* L11 CoPt, (10-10) facet, 5.5 Å slab: DFT (PBE) work function 5.0 eV
* HfNbCN [R3m], (11-20) surface, 6.3 Å film: DFT (PBEsol) work function 3.7 eV
* ZrTiSnSe6, I-on-Se substitution (next to 2 Sn and 1 Ti) in a sheet, with 8.33% iodine: DFT (PBEsol) (remark: doubtful) work function 5.4 eV
* PtNiSi2 [Pmn21], (100) facet, 3.5 Å slab: DFT (PBEsol) work function 4.7 eV
* PbBi, film, in (110) orientation,, approximately 12 Å thick, {100} in cubic notation, with gallium replacing the outermost lead: DFT (PBE) work function 3.9 eV
* TaVN2 [P-6m2], (11-20) surface, 7.1 Å film: r2SCAN meta-GGA (remark: doubtful) work function 4.1 eV
* V5S4 [I4/m], (110) surface, 6.3 Å film: AM05 work function 3.4 eV
* Pt2AuAg [C2/m], (010) facet, 5.6 Å slab: DFT-LDA work function 5.3 eV
* AuSn4, film, in (001) orientation,, thickness ≈ 10 Å, Bi substituted for the outermost Sn: DFT (PBEsol) work function 3.9 eV
* GeSb2SeTe3 [R3m], two-dimensional structure, 2-layer stack: r2SCAN+rVV10 (remark: doubtful) work function 4.0 eV
* CoNiSi4 [C2/m], (100) surface, 12.3 Å film: r2SCAN meta-GGA work function 5.0 eV
* ThCu2Si2 [P4/nmm], (100) surface, 6.1 Å film: r2SCAN meta-GGA work function 4.1 eV
* Ta2NbGe4Si2 [C222], (001) facet, 20.0 Å slab: DFT (PBEsol) work function 4.4 eV
* silver subfluoride (Ag2F) [P-3m1], (11-20) facet, 4.6 Å slab: r2SCAN+SOC work function 4.3 eV
* NiCuAl [Imm2], (110) facet, 10.5 Å slab: DFT (PBEsol) work function 5.0 eV
* HfSnS3Se [Cm], sheet, 1 layer: rev-vdW-DF2 (remark: doubtful) work function 6.4 eV
* GaSe, Si substituting for Ga in a sheet, 1 in 18: DFT-LDA (remark: doubtful) work function 3.8 eV
* KTiS2 [R-3m], (11-20) facet, 7.3 Å slab: DFT (PBE) work function 2.9 eV
* MoCo2B4, (001) film, about 12 Å thick, with Mn for the outermost Co: DFT (PBEsol) work function 4.6 eV
* orthorhombic FeS2, (001) facet, 5.1 Å slab: DFT (PBE) (remark: doubtful) work function 4.9 eV
* WMoC [P21212], (001) facet, 12.0 Å slab: DFT (PBEsol) work function 4.4 eV
* Pd3In [Pm-3m], (111) facet, 9.1 Å slab: DFT-LDA work function 5.1 eV
* half-Heusler ScPdSb, (110) facet, 6.7 Å slab: r2SCAN meta-GGA work function 4.0 eV
* HfPt3S3Te4Se, two-dimensional structure: DFT (PBEsol) work function 4.6 eV